Computed values

At the PBEsol+D3 level, CuAu-ordered Ga2AsP shows an alloy formation enthalpy from the F-43m parent compounds GaP and GaAs of 6.666 meV/atom.